Calculated properties

compound & space group & functional & result \\
\hline
ordered GaP0.5As0.5 & P-4m2 & DFT-PBEsol & bulk modulus B_0 77 GPa \\
PbSi5C5Sn & Pm & DFT-PBEsol & theoretical density 5.056 g/cm³; average nearest-neighbor distance ⟨d_NN⟩ 1.978 Å; unit cell dimension a 5.336 Å; b 3.122 Å; lattice parameter c 10.38 Å; lattice angle β of the conventional cell 91.54 deg \\
Fe3PtNi8 & C2/m & DFT-PBEsol & density of electronic states g(E) within roughly 0.4 eV on either side of the Fermi level 0.871 states/eV per atom; spin polarisation near the Fermi level -55.14 %; highest spin magnetic moment among all atomic sites 2.891 μ_B \\
ordered ScSe0.75S0.25 & Pm-3m & rev-vdW-DF2 & bulk modulus B_0 91 GPa \\